Simulation summary

cubic yttrium sesquioxide (Ia-3, no. 206), B–vacancy pair moving on the Y sublattice, path: the lowest for long-range travel, charge -3 by DFT-r2SCAN (remark: a rival form or path lies close; not checked against measurements) -> activation energy for migration under hydrostatic strain, volume change -1.5% 2.637 eV, activation energy for migration under hydrostatic strain, volume change +1.5% 2.521 eV, minimum hopping barrier among orientations at ε_biaxial = -2% in the (001) plane 2.520 eV, minimum hopping barrier among orientations at ε_biaxial = +2% in the (001) plane 2.207 eV, migration energy at -1% strain under uniaxial stress along [110], most favorable orientation 2.601 eV, migration energy at +1% strain under uniaxial stress along [110], most favorable orientation 2.485 eV
rock-salt ZrN (Fm-3m), He migration by the interstitial mechanism, path: the lowest for long-range travel by DFT-PBEsol (remark: not checked against measurements) -> activation energy for migration under hydrostatic strain, volume change -1.5% 1.112 eV, activation energy for migration under hydrostatic strain, volume change +1.5% 0.988 eV, minimum hopping barrier among orientations at ε_biaxial = -2% in the (001) plane 0.962 eV, minimum hopping barrier among orientations at ε_biaxial = +2% in the (001) plane 0.673 eV, migration energy at -1% strain under uniaxial stress along [100], most favorable orientation 0.961 eV, migration energy at +1% strain under uniaxial stress along [100], most favorable orientation 0.950 eV
CuAu-I ordered In0.5Ga0.5As (P-4m2, no. 115), interstitial Ge diffusion, an ordered alloy, path: the lowest for long-range travel within one plane, charge +2 by DFT-r2SCAN (remark: a rival form or path lies close; not checked against measurements) -> activation energy for migration under hydrostatic strain, volume change -1.5% 1.043 eV, activation energy for migration under hydrostatic strain, volume change +1.5% 1.007 eV, E_m at +2% biaxial (001) in-plane strain 0.910 eV, lowest migration barrier over all orientations with uniaxial stress along tetragonal [100] giving -1% strain 0.985 eV, lowest migration barrier over all orientations with uniaxial stress along tetragonal [100] giving +1% strain 0.935 eV
Cu (copper), In–vacancy pair moving on the Cu sublattice, path: the lowest for long-range travel by DFT-PBEsol (remark: this method missed its lab check) -> activation energy for migration under hydrostatic strain, volume change -1.5% 0.893 eV, activation energy for migration under hydrostatic strain, volume change +1.5% 0.838 eV, minimum hopping barrier among orientations at ε_biaxial = -2% in the (111) plane 0.919 eV, minimum hopping barrier among orientations at ε_biaxial = +2% in the (111) plane 0.840 eV, migration energy at -1% strain under uniaxial stress along [100], most favorable orientation 0.837 eV, migration energy at +1% strain under uniaxial stress along [100], most favorable orientation 0.823 eV
AlN (aluminium nitride), Sn–vacancy pair moving on the Al sublattice, path: the lowest for long-range travel within one plane, charge -2 by DFT-r2SCAN (remark: a rival form or path lies close; not checked against measurements) -> activation energy for migration under hydrostatic strain, volume change -1.5% 2.718 eV, activation energy for migration under hydrostatic strain, volume change +1.5% 2.703 eV, E_m at -2% biaxial (001) in-plane strain 2.654 eV, E_m at +2% biaxial (001) in-plane strain 2.703 eV, migration energy at -1% strain under uniaxial stress along [100], most favorable orientation 2.686 eV, migration energy at +1% strain under uniaxial stress along [100], most favorable orientation 2.685 eV
diamond-cubic Ge (Fd-3m), As migration by the interstitial mechanism, path: the lowest for long-range travel, charge +1 by DFT-r2SCAN (remark: a rival form or path lies close; this method missed its lab check) -> activation energy for migration under hydrostatic strain, volume change -1.5% 0.185 eV, activation energy for migration under hydrostatic strain, volume change +1.5% 0.225 eV, minimum hopping barrier among orientations at ε_biaxial = -2% in the (001) plane 0.263 eV, minimum hopping barrier among orientations at ε_biaxial = +2% in the (001) plane 0.295 eV, migration energy at -1% strain under uniaxial stress along [110], most favorable orientation 0.202 eV, migration energy at +1% strain under uniaxial stress along [110], most favorable orientation 0.195 eV
MgO (magnesium monoxide), interstitial Li diffusion, path: the lowest for long-range travel, charge +1 by DFT-r2SCAN (remark: not checked against measurements) -> activation energy for migration under hydrostatic strain, volume change -1.5% 1.514 eV, activation energy for migration under hydrostatic strain, volume change +1.5% 1.399 eV, minimum hopping barrier among orientations at ε_biaxial = -2% in the (001) plane 1.338 eV, minimum hopping barrier among orientations at ε_biaxial = +2% in the (001) plane 1.047 eV, migration energy at -1% strain under uniaxial stress along [110], most favorable orientation 1.437 eV, migration energy at +1% strain under uniaxial stress along [110], most favorable orientation 1.325 eV
alpha-aluminum(III) oxide, interstitial Zr diffusion, path: the lowest for long-range travel along one line, charge +2 by DFT-r2SCAN (remark: a rival form or path lies close; not checked against measurements) -> activation energy for migration under hydrostatic strain, volume change -1.5% 2.892 eV, activation energy for migration under hydrostatic strain, volume change +1.5% 2.804 eV, E_m at -2% biaxial (001) in-plane strain 2.911 eV, E_m at +2% biaxial (001) in-plane strain 2.656 eV, migration energy at -1% strain under uniaxial stress along [100], most favorable orientation 2.839 eV, migration energy at +1% strain under uniaxial stress along [100], most favorable orientation 2.776 eV
zinc-blende Si0.5Ge0.5, interstitial Zr diffusion, an ordered alloy, path: the lowest for long-range travel, charge +1 by DFT-r2SCAN (remark: a change of spin could lower the barrier; not checked against measurements) -> activation energy for migration under hydrostatic strain, volume change -1.5% 2.403 eV, activation energy for migration under hydrostatic strain, volume change +1.5% 2.243 eV, minimum hopping barrier among orientations at ε_biaxial = -2% in the (001) plane 2.397 eV, minimum hopping barrier among orientations at ε_biaxial = +2% in the (001) plane 2.086 eV, migration energy at -1% strain under uniaxial stress along [110], most favorable orientation 2.293 eV, migration energy at +1% strain under uniaxial stress along [110], most favorable orientation 2.230 eV
anatase TiO2 (I41/amd), Cl migration by the interstitial mechanism, path: the lowest for long-range travel within one plane, charge -1 by DFT-r2SCAN (remark: a rival form or path lies close; not checked against measurements) -> activation energy for migration under hydrostatic strain, volume change -1.5% 0.506 eV, activation energy for migration under hydrostatic strain, volume change +1.5% 0.682 eV, migration energy at -1% strain under uniaxial stress along [100], most favorable orientation 0.625 eV, migration energy at +1% strain under uniaxial stress along [100], most favorable orientation 0.563 eV
3C-carborundum, interstitial Cl diffusion, path: the lowest for long-range travel, charge +1 by DFT-r2SCAN (remark: a rival form or path lies close; not checked against measurements) -> activation energy for migration under hydrostatic strain, volume change -1.5% 1.646 eV, activation energy for migration under hydrostatic strain, volume change +1.5% 1.599 eV, minimum hopping barrier among orientations at ε_biaxial = -2% in the (001) plane 1.609 eV, minimum hopping barrier among orientations at ε_biaxial = +2% in the (001) plane 1.545 eV, migration energy at -1% strain under uniaxial stress along [110], most favorable orientation 1.642 eV, migration energy at +1% strain under uniaxial stress along [110], most favorable orientation 1.680 eV
MnP-type nickel monosilicide (Pnma, no. 62), interstitial B diffusion, path: the lowest for long-range travel along one line by DFT-PBEsol (remark: a rival form or path lies close; not checked against measurements) -> activation energy for migration under hydrostatic strain, volume change -1.5% 1.091 eV, activation energy for migration under hydrostatic strain, volume change +1.5% 0.943 eV, E_m at -2% biaxial (001) in-plane strain 1.103 eV, E_m at +2% biaxial (001) in-plane strain 0.968 eV, hopping barrier at ε = -1% under uniaxial stress σ ∥ [100] 1.048 eV, hopping barrier at ε = +1% under uniaxial stress σ ∥ [100] 0.984 eV
zinc-blende GaAs (F-43m), B migration by the interstitial mechanism, path: the lowest for long-range travel, charge +1 by DFT-r2SCAN (remark: a rival form or path lies close; this method missed its lab check) -> activation energy for migration under hydrostatic strain, volume change -1.5% 0.763 eV, activation energy for migration under hydrostatic strain, volume change +1.5% 0.740 eV, minimum hopping barrier among orientations at ε_biaxial = -2% in the (001) plane 0.918 eV, minimum hopping barrier among orientations at ε_biaxial = +2% in the (001) plane 0.797 eV, migration energy at -1% strain under uniaxial stress along [110], most favorable orientation 0.812 eV, migration energy at +1% strain under uniaxial stress along [110], most favorable orientation 0.723 eV
beta-trisilicon tetranitride, interstitial H diffusion, path: the lowest for long-range travel along one line, charge +1 by DFT-r2SCAN (remark: not checked against measurements) -> activation energy for migration under hydrostatic strain, volume change -1.5% 1.210 eV, activation energy for migration under hydrostatic strain, volume change +1.5% 1.253 eV, E_m at -2% biaxial (001) in-plane strain 1.229 eV, E_m at +2% biaxial (001) in-plane strain 1.270 eV, migration energy at -1% strain under uniaxial stress along [100], most favorable orientation 1.197 eV, migration energy at +1% strain under uniaxial stress along [100], most favorable orientation 1.201 eV
Al (aluminium), Ge–vacancy pair moving on the Al sublattice, path: the lowest for long-range travel by DFT-PBEsol (remark: this method missed its lab check) -> activation energy for migration under hydrostatic strain, volume change -1.5% 0.674 eV, activation energy for migration under hydrostatic strain, volume change +1.5% 0.623 eV, minimum hopping barrier among orientations at ε_biaxial = -2% in the (111) plane 0.667 eV, minimum hopping barrier among orientations at ε_biaxial = +2% in the (111) plane 0.589 eV, migration energy at -1% strain under uniaxial stress along [100], most favorable orientation 0.637 eV, migration energy at +1% strain under uniaxial stress along [100], most favorable orientation 0.611 eV
ZrSiO4 (zirconium(IV) silicate) (I41/amd, no. 141), interstitial P diffusion, path: the lowest for long-range travel along one line, charge -1 by DFT-r2SCAN (remark: a rival form or path lies close; not checked against measurements) -> activation energy for migration under hydrostatic strain, volume change -1.5% 0.799 eV, activation energy for migration under hydrostatic strain, volume change +1.5% 0.857 eV, E_m at +2% biaxial (001) in-plane strain 0.743 eV, migration energy at -1% strain under uniaxial stress along [100], most favorable orientation 0.854 eV, migration energy at +1% strain under uniaxial stress along [100], most favorable orientation 0.803 eV
monoclinic gallium sesquioxide, Ti–vacancy pair moving on the Ga sublattice, path: the lowest for long-range travel along one line, charge -2 by DFT-r2SCAN (remark: not checked against measurements) -> activation energy for migration under hydrostatic strain, volume change -1.5% 2.585 eV, activation energy for migration under hydrostatic strain, volume change +1.5% 2.442 eV, E_m at -2% biaxial (001) in-plane strain 2.464 eV, E_m at +2% biaxial (001) in-plane strain 2.514 eV, hopping barrier at ε = -1% under uniaxial stress σ ∥ [100] 2.432 eV, hopping barrier at ε = +1% under uniaxial stress σ ∥ [100] 2.587 eV
diamond (carbon), interstitial Ar diffusion, path: the lowest for long-range travel, charge 0 by DFT-r2SCAN (remark: a doubtful electronic state; this method missed its lab check) -> activation energy for migration under hydrostatic strain, volume change -1.5% 2.597 eV, activation energy for migration under hydrostatic strain, volume change +1.5% 2.495 eV, minimum hopping barrier among orientations at ε_biaxial = -2% in the (001) plane 2.792 eV, minimum hopping barrier among orientations at ε_biaxial = +2% in the (001) plane 2.469 eV, migration energy at -1% strain under uniaxial stress along [110], most favorable orientation 2.537 eV, migration energy at +1% strain under uniaxial stress along [110], most favorable orientation 2.367 eV
hexagonal lanthanum sesquioxide, Ga–vacancy pair moving on the La sublattice, path: the lowest for long-range travel within one plane, charge -3 by DFT-r2SCAN (remark: a rival form or path lies close; not checked against measurements) -> activation energy for migration under hydrostatic strain, volume change -1.5% 1.566 eV, activation energy for migration under hydrostatic strain, volume change +1.5% 1.427 eV, migration energy at -1% strain under uniaxial stress along [100], most favorable orientation 1.476 eV, migration energy at +1% strain under uniaxial stress along [100], most favorable orientation 1.496 eV
hcp titanium, Ru–vacancy pair moving on the Ti sublattice, path: the lowest for long-range travel by DFT-PBEsol (remark: a rival form or path lies close; this method missed its lab check) -> activation energy for migration under hydrostatic strain, volume change -1.5% 0.694 eV, activation energy for migration under hydrostatic strain, volume change +1.5% 0.689 eV, E_m at -2% biaxial (001) in-plane strain 0.678 eV, E_m at +2% biaxial (001) in-plane strain 0.684 eV, migration energy at -1% strain under uniaxial stress along [100], most favorable orientation 0.722 eV, migration energy at +1% strain under uniaxial stress along [100], most favorable orientation 0.790 eV
rutile germanium(IV) oxide (P42/mnm, no. 136), interstitial Na diffusion, path: the lowest for long-range travel along one line, charge +1 by DFT-r2SCAN (remark: not checked against measurements) -> activation energy for migration under hydrostatic strain, volume change -1.5% 0.259 eV, activation energy for migration under hydrostatic strain, volume change +1.5% 0.222 eV, E_m at -2% biaxial (001) in-plane strain 0.316 eV, E_m at +2% biaxial (001) in-plane strain 0.167 eV, migration energy at -1% strain under uniaxial stress along [100], most favorable orientation 0.305 eV, migration energy at +1% strain under uniaxial stress along [100], most favorable orientation 0.284 eV
TiN (titanium(III) nitride), interstitial O diffusion, path: the lowest for long-range travel by DFT-PBEsol (remark: not checked against measurements) -> activation energy for migration under hydrostatic strain, volume change -1.5% 1.159 eV, activation energy for migration under hydrostatic strain, volume change +1.5% 1.125 eV, E_m at -2% biaxial (001) in-plane strain 1.107 eV, E_m at +2% biaxial (001) in-plane strain 1.035 eV, hopping barrier at ε = -1% under uniaxial stress σ ∥ [100] 1.128 eV, hopping barrier at ε = +1% under uniaxial stress σ ∥ [100] 1.119 eV
ZnO (zinc monoxide), interstitial Cr diffusion, path: the lowest for long-range travel within one plane, charge +3 by DFT-r2SCAN (remark: the supercell may bias an open shell's anisotropy; not checked against measurements) -> activation energy for migration under hydrostatic strain, volume change -1.5% 1.450 eV, activation energy for migration under hydrostatic strain, volume change +1.5% 1.256 eV, E_m at -2% biaxial (001) in-plane strain 1.373 eV, E_m at +2% biaxial (001) in-plane strain 1.315 eV, migration energy at -1% strain under uniaxial stress along [100], most favorable orientation 1.329 eV, migration energy at +1% strain under uniaxial stress along [100], most favorable orientation 1.311 eV
Si2N2O (disilicon dinitride oxide) (Cmc21, no. 36), interstitial Cl diffusion, path: the lowest for long-range travel along one line, charge -1 by DFT-r2SCAN (remark: not checked against measurements) -> activation energy for migration under hydrostatic strain, volume change -1.5% 0.636 eV, activation energy for migration under hydrostatic strain, volume change +1.5% 0.582 eV, E_m at -2% biaxial (001) in-plane strain 0.873 eV, E_m at +2% biaxial (001) in-plane strain 0.433 eV, hopping barrier at ε = -1% under uniaxial stress σ ∥ [100] 0.632 eV, hopping barrier at ε = +1% under uniaxial stress σ ∥ [100] 0.588 eV